Calculated properties

According to transition-state theory with Eckart tunneling on PBE0-D3(BJ)//ωB97X-D3(BJ), the gas-phase protolysis Ti(N(CH3)2)2Cl2 + HI → Ti(N(CH3)2)2ClI + HCl (remark: the same calculation in ωB97M-V missed its lab check on rates) has a log₁₀[k$_{∞}$(100 °C)/(cm³ molec⁻¹ s⁻¹)] of -18.2, a log₁₀[k$_{∞}$(200 °C)/(cm³ molec⁻¹ s⁻¹)] of -17.3, a log₁₀[k$_{∞}$(300 °C)/(cm³ molec⁻¹ s⁻¹)] of -16.7 and a log₁₀[k$_{∞}$(400 °C)/(cm³ molec⁻¹ s⁻¹)] of -16.2. At the transition-state theory with Eckart tunneling on r²SCAN-D4//ωB97X-D3(BJ) level, the gas-phase ligand exchange NbCp(CO)4 + AlCl3 → NbCl(CO)4 + AlCpCl2 (remark: not checked against measurements; in ωB97M-V at 300 °C it's limited by the products' separation, so only an upper bound; one step's saddle wasn't found in DFT) shows a log₁₀[k$_{∞}$(100 °C)/(cm³ molec⁻¹ s⁻¹)] of -28.6, a log₁₀[k$_{∞}$(200 °C)/(cm³ molec⁻¹ s⁻¹)] of -24.3, a log₁₀[k$_{∞}$(300 °C)/(cm³ molec⁻¹ s⁻¹)] of -21.6 and a log₁₀[k$_{∞}$(400 °C)/(cm³ molec⁻¹ s⁻¹)] of -19.9. At the transition-state theory with Eckart tunneling on ωB97M-V//ωB97X-D3(BJ) level, gas-phase ligand exchange between RhHCl$_{2}$ and SiH$_{4}$ to form RhH$_{2}$Cl and SiH$_{3}$Cl (remark: not checked against measurements; the pair may lose H2 instead; needs a change of spin, so may be far slower; a path in another spin may be far faster) shows a log₁₀ k$_{∞}$ at 100 °C (triplet PES, k$_{∞}$ in cm³ molec⁻¹ s⁻¹) of -23.5, a log₁₀ k$_{∞}$ at 200 °C (triplet PES, k$_{∞}$ in cm³ molec⁻¹ s⁻¹) of -21.4, a log₁₀ k$_{∞}$ at 300 °C (triplet PES, k$_{∞}$ in cm³ molec⁻¹ s⁻¹) of -19.9 and a log₁₀ k$_{∞}$ at 400 °C (triplet PES, k$_{∞}$ in cm³ molec⁻¹ s⁻¹) of -18.9. According to transition-state theory with Eckart tunneling on r²SCAN-D4//ωB97X-D3(BJ), the gas-phase oxidative addition Rh(C2H4)(acac) + N2H4 → Rh(C2H4)(acac)(NH2)2 (acac: acetylacetonate) (remark: the same calculation in ωB97M-V missed its lab check on rates; spin-contaminated; may be far slower at low pressure) has a log₁₀[k$_{∞}$(100 °C)/(cm³ molec⁻¹ s⁻¹)] of -14.0, a log₁₀[k$_{∞}$(200 °C)/(cm³ molec⁻¹ s⁻¹)] of -14.0, a log₁₀[k$_{∞}$(300 °C)/(cm³ molec⁻¹ s⁻¹)] of -14.0 and a log₁₀[k$_{∞}$(400 °C)/(cm³ molec⁻¹ s⁻¹)] of -14.0. According to transition-state theory with Eckart tunneling on r²SCAN-D4//ωB97X-D3(BJ), Al(CH$_{3}$)(NH$_{2}$)Cl + NH$_{3}$ → Al(NH$_{2}$)$_{2}$Cl + CH$_{4}$ (gas-phase protonolysis) (remark: the same calculation in ωB97M-V missed its lab check on rates) has a log₁₀[k$_{∞}$(100 °C)/(cm³ molec⁻¹ s⁻¹)] of -15.5, a log₁₀[k$_{∞}$(200 °C)/(cm³ molec⁻¹ s⁻¹)] of -15.1, a log₁₀[k$_{∞}$(300 °C)/(cm³ molec⁻¹ s⁻¹)] of -14.7 and a log₁₀[k$_{∞}$(400 °C)/(cm³ molec⁻¹ s⁻¹)] of -14.4. According to transition-state theory with Eckart tunneling on PBE0-D3(BJ)//ωB97X-D3(BJ), the O-atom transfer Ir(CH$_{2}$CHCH$_{2}$)(CO)$_{3}$(g) + N$_{2}$O(g) → IrO(CH$_{2}$CHCH$_{2}$)(CO)$_{3}$(g) + N$_{2}$(g) (remark: the same calculation in ωB97M-V missed its lab check on rates; the pair may be trapped as a complex; a far lower saddle may exist) has a log₁₀[k$_{∞}$(100 °C)/(cm³ molec⁻¹ s⁻¹)] of -40.6, a log₁₀[k$_{∞}$(200 °C)/(cm³ molec⁻¹ s⁻¹)] of -34.7, a log₁₀[k$_{∞}$(300 °C)/(cm³ molec⁻¹ s⁻¹)] of -30.9 and a log₁₀[k$_{∞}$(400 °C)/(cm³ molec⁻¹ s⁻¹)] of -28.1. At the transition-state theory with Eckart tunneling on CCSD(T)//ωB97X-D3(BJ) level, gas-phase ligand exchange between Ta(CH$_{3}$)$_{3}$Cl$_{2}$ and GeH$_{4}$ to form TaH(CH$_{3}$)$_{2}$Cl$_{2}$ and GeH$_{3}$CH$_{3}$ (remark: not checked against measurements; its basis overbinds saddles with such heavy atoms, so the barrier is probably too low) shows a log₁₀[k$_{∞}$(100 °C)/(cm³ molec⁻¹ s⁻¹)] of -34.3, a log₁₀[k$_{∞}$(200 °C)/(cm³ molec⁻¹ s⁻¹)] of -30.1, a log₁₀[k$_{∞}$(300 °C)/(cm³ molec⁻¹ s⁻¹)] of -27.3 and a log₁₀[k$_{∞}$(400 °C)/(cm³ molec⁻¹ s⁻¹)] of -25.3. At the transition-state theory with Eckart tunneling on PW6B95-D3(BJ)//ωB97X-D3(BJ) level, GeH$_{4}$ + H$_{2}$O$_{2}$ → GeH$_{3}$OOH + H$_{2}$ (gas-phase protonolysis) (remark: the same calculation in ωB97M-V missed its lab check on rates) shows a log₁₀[k$_{∞}$(100 °C)/(cm³ molec⁻¹ s⁻¹)] of -36.6, a log₁₀[k$_{∞}$(200 °C)/(cm³ molec⁻¹ s⁻¹)] of -31.6, a log₁₀[k$_{∞}$(300 °C)/(cm³ molec⁻¹ s⁻¹)] of -28.2 and a log₁₀[k$_{∞}$(400 °C)/(cm³ molec⁻¹ s⁻¹)] of -25.8. At the transition-state theory with Eckart tunneling on PBE0-D3(BJ)//ωB97X-D3(BJ) level, the gas-phase protolysis SiHCl(CH3)2 + H2 → SiH2ClCH3 + CH4 (remark: the same calculation in ωB97M-V missed its lab check on rates) shows a log₁₀[k$_{∞}$(100 °C)/(cm³ molec⁻¹ s⁻¹)] of -48.5, a log₁₀[k$_{∞}$(200 °C)/(cm³ molec⁻¹ s⁻¹)] of -41.0, a log₁₀[k$_{∞}$(300 °C)/(cm³ molec⁻¹ s⁻¹)] of -36.0 and a log₁₀[k$_{∞}$(400 °C)/(cm³ molec⁻¹ s⁻¹)] of -32.5. According to transition-state theory with Eckart tunneling on PBE0-D3(BJ)//ωB97X-D3(BJ), the abstraction reaction Sn(CH$_{3}$)$_{4}$ + NH$_{2}$ → Sn(CH$_{2}$)(CH$_{3}$)$_{3}$ + NH$_{3}$ in the gas phase has a log₁₀[k$_{∞}$(100 °C)/(cm³ molec⁻¹ s⁻¹)] of -14.5, a log₁₀[k$_{∞}$(200 °C)/(cm³ molec⁻¹ s⁻¹)] of -14.1, a log₁₀[k$_{∞}$(300 °C)/(cm³ molec⁻¹ s⁻¹)] of -13.8 and a log₁₀[k$_{∞}$(400 °C)/(cm³ molec⁻¹ s⁻¹)] of -13.6. At the transition-state theory with Eckart tunneling on r²SCAN-D4//ωB97X-D3(BJ) level, gas-phase ligand exchange between AlF$_{3}$ and BBr$_{3}$ to form AlBrF$_{2}$ and BBr$_{2}$F (remark: not checked against measurements; in ωB97M-V at 300 °C it's limited by collisions, so only an upper bound; overstated, as the saddle lies below the reactants) shows a log₁₀[k$_{∞}$(100 °C)/(cm³ molec⁻¹ s⁻¹)] of -9.6, a log₁₀[k$_{∞}$(200 °C)/(cm³ molec⁻¹ s⁻¹)] of -9.5, a log₁₀[k$_{∞}$(300 °C)/(cm³ molec⁻¹ s⁻¹)] of -9.5 and a log₁₀[k$_{∞}$(400 °C)/(cm³ molec⁻¹ s⁻¹)] of -9.5. According to transition-state theory with Eckart tunneling on r²SCAN-D4//ωB97X-D3(BJ), the gas-phase silylation HfI4 + SiHCl3 → Hf(SiCl3)I3 + HI (remark: not checked against measurements) has a log₁₀[k$_{∞}$(100 °C)/(cm³ molec⁻¹ s⁻¹)] of -40.1, a log₁₀[k$_{∞}$(200 °C)/(cm³ molec⁻¹ s⁻¹)] of -34.7, a log₁₀[k$_{∞}$(300 °C)/(cm³ molec⁻¹ s⁻¹)] of -31.2 and a log₁₀[k$_{∞}$(400 °C)/(cm³ molec⁻¹ s⁻¹)] of -28.7. At the transition-state theory with Eckart tunneling on PBE0-D3(BJ)//ωB97X-D3(BJ) level, gas-phase ligand exchange between MoI$_{4}$ and BCl$_{3}$ to form MoClI$_{3}$ and BCl$_{2}$I (remark: not checked against measurements) shows a log₁₀[k$_{∞}$(100 °C)/(cm³ molec⁻¹ s⁻¹)] of -19.3, a log₁₀[k$_{∞}$(200 °C)/(cm³ molec⁻¹ s⁻¹)] of -18.2, a log₁₀[k$_{∞}$(300 °C)/(cm³ molec⁻¹ s⁻¹)] of -17.5 and a log₁₀[k$_{∞}$(400 °C)/(cm³ molec⁻¹ s⁻¹)] of -17.0. According to transition-state theory with Eckart tunneling on PW6B95-D3(BJ)//ωB97X-D3(BJ), the gas-phase oxidative addition Rh(C2H4)(acac) + HF → RhH(C2H4)(acac)F (acac: acetylacetonate) (remark: the same calculation in ωB97M-V missed its lab check on rates; may be far slower at low pressure) has a log₁₀[k$_{∞}$(100 °C)/(cm³ molec⁻¹ s⁻¹)] of -15.4, a log₁₀[k$_{∞}$(200 °C)/(cm³ molec⁻¹ s⁻¹)] of -15.0, a log₁₀[k$_{∞}$(300 °C)/(cm³ molec⁻¹ s⁻¹)] of -14.6 and a log₁₀[k$_{∞}$(400 °C)/(cm³ molec⁻¹ s⁻¹)] of -14.4. According to transition-state theory with Eckart tunneling on CCSD(T)//ωB97X-D3(BJ), gas-phase N$_{2}$H$_{4}$ activation by Pt(CH$_{3}$)$_{2}$(CO) through oxidative addition to yield Pt(CH$_{3}$)$_{2}$(NH$_{2}$)$_{2}$(CO) (remark: the same calculation in ωB97M-V missed its lab check on rates; spin-contaminated; may be far slower at low pressure; its basis overbinds saddles with such heavy atoms, so the barrier is probably too low) has a log₁₀[k$_{∞}$(100 °C)/(cm³ molec⁻¹ s⁻¹)] of -30.9, a log₁₀[k$_{∞}$(200 °C)/(cm³ molec⁻¹ s⁻¹)] of -27.5, a log₁₀[k$_{∞}$(300 °C)/(cm³ molec⁻¹ s⁻¹)] of -25.2 and a log₁₀[k$_{∞}$(400 °C)/(cm³ molec⁻¹ s⁻¹)] of -23.5. At the transition-state theory with Eckart tunneling on r²SCAN-D4//ωB97X-D3(BJ) level, the gas-phase oxidative addition Rh(hfac)(CO)2 + SiH2Cl2 → Rh(SiH2Cl)(hfac)Cl(CO)2 (hfac: hexafluoroacetylacetonate) (remark: the same calculation in ωB97M-V missed its lab check on rates; may be far slower at low pressure) shows a log₁₀[k$_{∞}$(100 °C)/(cm³ molec⁻¹ s⁻¹)] of -26.8, a log₁₀[k$_{∞}$(200 °C)/(cm³ molec⁻¹ s⁻¹)] of -24.4, a log₁₀[k$_{∞}$(300 °C)/(cm³ molec⁻¹ s⁻¹)] of -22.8 and a log₁₀[k$_{∞}$(400 °C)/(cm³ molec⁻¹ s⁻¹)] of -21.7. At the transition-state theory with Eckart tunneling on PW6B95-D3(BJ)//ωB97X-D3(BJ) level, Ta(CH$_{3}$O)$_{5}$ + N$_{2}$H$_{4}$ → Ta(NH$_{2}$NH)(CH$_{3}$O)$_{4}$ + CH$_{3}$OH (gas-phase protonolysis) (remark: the same calculation in ωB97M-V missed its lab check on rates) shows a log₁₀[k$_{∞}$(100 °C)/(cm³ molec⁻¹ s⁻¹)] of -17.6, a log₁₀[k$_{∞}$(200 °C)/(cm³ molec⁻¹ s⁻¹)] of -17.0, a log₁₀[k$_{∞}$(300 °C)/(cm³ molec⁻¹ s⁻¹)] of -16.6 and a log₁₀[k$_{∞}$(400 °C)/(cm³ molec⁻¹ s⁻¹)] of -16.3. At the transition-state theory with Eckart tunneling on PW6B95-D3(BJ)//ωB97X-D3(BJ) level, the gas-phase insertion Sn(CH3)4 + SiCl2 → Sn(SiCl2CH3)(CH3)3 (remark: the same calculation in ωB97M-V missed its lab check on rates; may be far slower at low pressure) shows a log₁₀[k$_{∞}$(100 °C)/(cm³ molec⁻¹ s⁻¹)] of -20.9, a log₁₀[k$_{∞}$(200 °C)/(cm³ molec⁻¹ s⁻¹)] of -19.6, a log₁₀[k$_{∞}$(300 °C)/(cm³ molec⁻¹ s⁻¹)] of -18.7 and a log₁₀[k$_{∞}$(400 °C)/(cm³ molec⁻¹ s⁻¹)] of -18.0. At the transition-state theory with Eckart tunneling on ωB97M-V//ωB97X-D3(BJ) level, gas-phase ligand exchange between TaH$_{3}$Cl$_{2}$ and SiH$_{4}$ to form TaH$_{4}$Cl and SiH$_{3}$Cl (remark: not checked against measurements) shows a log₁₀[k$_{∞}$(100 °C)/(cm³ molec⁻¹ s⁻¹)] of -26.1, a log₁₀[k$_{∞}$(200 °C)/(cm³ molec⁻¹ s⁻¹)] of -23.5, a log₁₀[k$_{∞}$(300 °C)/(cm³ molec⁻¹ s⁻¹)] of -21.9 and a log₁₀[k$_{∞}$(400 °C)/(cm³ molec⁻¹ s⁻¹)] of -20.7. At the transition-state theory with Eckart tunneling on PW6B95-D3(BJ)//ωB97X-D3(BJ) level, gas-phase Ti(CH$_{3}$CH(CH$_{3}$)O)4 + HCl → Ti(CH$_{3}$CH(CH$_{3}$)O)3Cl + CH$_{3}$CH(CH$_{3}$)OH (remark: the same calculation in ωB97M-V missed its lab check on rates; overstated, as the saddle lies below the reactants) shows a log₁₀[k$_{∞}$(100 °C)/(cm³ molec⁻¹ s⁻¹)] of -10.6, a log₁₀[k$_{∞}$(200 °C)/(cm³ molec⁻¹ s⁻¹)] of -11.3, a log₁₀[k$_{∞}$(300 °C)/(cm³ molec⁻¹ s⁻¹)] of -11.7 and a log₁₀[k$_{∞}$(400 °C)/(cm³ molec⁻¹ s⁻¹)] of -12.0. According to transition-state theory with Eckart tunneling on PW6B95-D3(BJ)//ωB97X-D3(BJ), the vapour-phase ligand metathesis SiH$_{2}$Cl$_{2}$ + Si(CH$_{3}$)$_{3}$(N(CH$_{3}$)$_{2}$) → SiHCl$_{2}$N(CH$_{3}$)$_{2}$ + SiH(CH$_{3}$)$_{3}$ (remark: not checked against measurements; part of the path wasn't followed, so the barrier may be higher) has a log₁₀[k$_{∞}$(100 °C)/(cm³ molec⁻¹ s⁻¹)] of -28.9, a log₁₀[k$_{∞}$(200 °C)/(cm³ molec⁻¹ s⁻¹)] of -26.3, a log₁₀[k$_{∞}$(300 °C)/(cm³ molec⁻¹ s⁻¹)] of -24.6 and a log₁₀[k$_{∞}$(400 °C)/(cm³ molec⁻¹ s⁻¹)] of -23.3. At the transition-state theory with Eckart tunneling on ωB97M-V//ωB97X-D3(BJ) level, the gas-phase protolysis Ta(CH3)3Cl2 + CH3OH → Ta(CH3O)(CH3)2Cl2 + CH4 (remark: this method missed its lab check on rates) shows a log₁₀[k$_{∞}$(100 °C)/(cm³ molec⁻¹ s⁻¹)] of -19.1, a log₁₀[k$_{∞}$(200 °C)/(cm³ molec⁻¹ s⁻¹)] of -18.3, a log₁₀[k$_{∞}$(300 °C)/(cm³ molec⁻¹ s⁻¹)] of -17.6 and a log₁₀[k$_{∞}$(400 °C)/(cm³ molec⁻¹ s⁻¹)] of -17.1. According to transition-state theory with Eckart tunneling on ωB97M-V//ωB97X-D3(BJ), the gas-phase ligand exchange Rh(EtCp)(CO)2 + AlH3 → RhH(CO)2 + AlH2(EtCp) (remark: not checked against measurements) has a log₁₀[k$_{∞}$(100 °C)/(cm³ molec⁻¹ s⁻¹)] of -19.0, a log₁₀[k$_{∞}$(200 °C)/(cm³ molec⁻¹ s⁻¹)] of -16.6, a log₁₀[k$_{∞}$(300 °C)/(cm³ molec⁻¹ s⁻¹)] of -15.7 and a log₁₀[k$_{∞}$(400 °C)/(cm³ molec⁻¹ s⁻¹)] of -15.4. According to transition-state theory with Eckart tunneling on PW6B95-D3(BJ)//ωB97X-D3(BJ), gas-phase silyl group transfer between GeH$_{4}$ and SiH$_{2}$Cl$_{2}$ producing GeH$_{3}$SiHCl$_{2}$ and H$_{2}$ (remark: not checked against measurements) has a log₁₀[k$_{∞}$(100 °C)/(cm³ molec⁻¹ s⁻¹)] of -47.9, a log₁₀[k$_{∞}$(200 °C)/(cm³ molec⁻¹ s⁻¹)] of -40.6, a log₁₀[k$_{∞}$(300 °C)/(cm³ molec⁻¹ s⁻¹)] of -35.7 and a log₁₀[k$_{∞}$(400 °C)/(cm³ molec⁻¹ s⁻¹)] of -32.2. At the transition-state theory with Eckart tunneling on r²SCAN-D4//ωB97X-D3(BJ) level, the gas-phase protolysis Ti(N(CH3)2)3Cp + HI → Ti(N(CH3)2)3I + CpH (remark: the same calculation in ωB97M-V missed its lab check on rates; a far lower saddle may exist) shows a log₁₀[k$_{∞}$(100 °C)/(cm³ molec⁻¹ s⁻¹)] of -24.8, a log₁₀[k$_{∞}$(200 °C)/(cm³ molec⁻¹ s⁻¹)] of -22.5, a log₁₀[k$_{∞}$(300 °C)/(cm³ molec⁻¹ s⁻¹)] of -21.0 and a log₁₀[k$_{∞}$(400 °C)/(cm³ molec⁻¹ s⁻¹)] of -20.0. According to transition-state theory with Eckart tunneling on PBE0-D3(BJ)//ωB97X-D3(BJ), the gas-phase addition Nb((CH$_{3}$)$_{3}$CN)(N(CH$_{3}$)$_{2}$)3 + BCl$_{3}$ → Nb(BCl$_{2}$NC(CH$_{3}$)$_{3}$)(N(CH$_{3}$)$_{2}$)3Cl (remark: not checked against measurements; overstated, as the saddle lies below the reactants; may be far slower at low pressure) has a log₁₀[k$_{∞}$(100 °C)/(cm³ molec⁻¹ s⁻¹)] of -15.4, a log₁₀[k$_{∞}$(200 °C)/(cm³ molec⁻¹ s⁻¹)] of -15.4, a log₁₀[k$_{∞}$(300 °C)/(cm³ molec⁻¹ s⁻¹)] of -15.4 and a log₁₀[k$_{∞}$(400 °C)/(cm³ molec⁻¹ s⁻¹)] of -15.4. According to transition-state theory with Eckart tunneling on ωB97M-V//ωB97X-D3(BJ), Sb(N(CH$_{3}$)$_{2}$)3 + CH$_{3}$OH → Sb(N(CH$_{3}$)$_{2}$)2(CH$_{3}$O) + HN(CH$_{3}$)$_{2}$ (gas phase) (remark: this method missed its lab check on rates) has a log₁₀[k$_{∞}$(100 °C)/(cm³ molec⁻¹ s⁻¹)] of -16.7, a log₁₀[k$_{∞}$(200 °C)/(cm³ molec⁻¹ s⁻¹)] of -16.3, a log₁₀[k$_{∞}$(300 °C)/(cm³ molec⁻¹ s⁻¹)] of -16.0 and a log₁₀[k$_{∞}$(400 °C)/(cm³ molec⁻¹ s⁻¹)] of -15.7. At the transition-state theory with Eckart tunneling on ωB97M-V//ωB97X-D3(BJ) level, gas-phase ligand exchange between IrCl(CO)$_{3}$ and SiH(CH$_{3}$)$_{3}$ to form IrH(CO)$_{3}$ and SiCl(CH$_{3}$)$_{3}$ (remark: not checked against measurements) shows a log₁₀[k$_{∞}$(100 °C)/(cm³ molec⁻¹ s⁻¹)] of -19.8, a log₁₀[k$_{∞}$(200 °C)/(cm³ molec⁻¹ s⁻¹)] of -19.0, a log₁₀[k$_{∞}$(300 °C)/(cm³ molec⁻¹ s⁻¹)] of -18.4 and a log₁₀[k$_{∞}$(400 °C)/(cm³ molec⁻¹ s⁻¹)] of -18.0. At the transition-state theory with Eckart tunneling on PBE0-D3(BJ)//ωB97X-D3(BJ) level, TiF$_{4}$ + CH$_{3}$SH → Ti(CH$_{3}$S)F$_{3}$ + HF (gas-phase protonolysis) (remark: the same calculation in ωB97M-V missed its lab check on rates) shows a log₁₀[k$_{∞}$(100 °C)/(cm³ molec⁻¹ s⁻¹)] of -22.9, a log₁₀[k$_{∞}$(200 °C)/(cm³ molec⁻¹ s⁻¹)] of -20.9, a log₁₀[k$_{∞}$(300 °C)/(cm³ molec⁻¹ s⁻¹)] of -19.6 and a log₁₀[k$_{∞}$(400 °C)/(cm³ molec⁻¹ s⁻¹)] of -18.7. According to transition-state theory with Eckart tunneling on PBE0-D3(BJ)//ωB97X-D3(BJ), the isolated-molecule (gas-phase) reaction Al(CH$_{3}$CH(CH$_{3}$)O)(CH$_{3}$)(OH) + H$_{2}$O → Al(CH$_{3}$CH(CH$_{3}$)O)(OH)$_{2}$ + CH$_{4}$ (remark: the same calculation in ωB97M-V missed its lab check on rates) has a log₁₀[k$_{∞}$(100 °C)/(cm³ molec⁻¹ s⁻¹)] of -12.9, a log₁₀[k$_{∞}$(200 °C)/(cm³ molec⁻¹ s⁻¹)] of -13.1, a log₁₀[k$_{∞}$(300 °C)/(cm³ molec⁻¹ s⁻¹)] of -13.1 and a log₁₀[k$_{∞}$(400 °C)/(cm³ molec⁻¹ s⁻¹)] of -13.2. At the transition-state theory with Eckart tunneling on ωB97M-V//ωB97X-D3(BJ) level, the gas-phase protolysis MoCp2Cl2 + HI → MoCp2ClI + HCl (remark: this method missed its lab check on rates; spin-contaminated) shows a log₁₀[k$_{∞}$(100 °C)/(cm³ molec⁻¹ s⁻¹)] of -23.7, a log₁₀[k$_{∞}$(200 °C)/(cm³ molec⁻¹ s⁻¹)] of -21.6, a log₁₀[k$_{∞}$(300 °C)/(cm³ molec⁻¹ s⁻¹)] of -20.2 and a log₁₀[k$_{∞}$(400 °C)/(cm³ molec⁻¹ s⁻¹)] of -19.3. At the transition-state theory with Eckart tunneling on PW6B95-D3(BJ)//ωB97X-D3(BJ) level, the gas-phase abstraction Rh(EtCp)(chd) + CH3 → Rh(cyclo[CH2CHCHCHCHCH])(EtCp) + CH4 (chd: 1,3-cyclohexadiene) (remark: not checked against measurements) shows a log₁₀[k$_{∞}$(100 °C)/(cm³ molec⁻¹ s⁻¹)] of -15.7, a log₁₀[k$_{∞}$(200 °C)/(cm³ molec⁻¹ s⁻¹)] of -15.2, a log₁₀[k$_{∞}$(300 °C)/(cm³ molec⁻¹ s⁻¹)] of -14.9 and a log₁₀[k$_{∞}$(400 °C)/(cm³ molec⁻¹ s⁻¹)] of -14.6.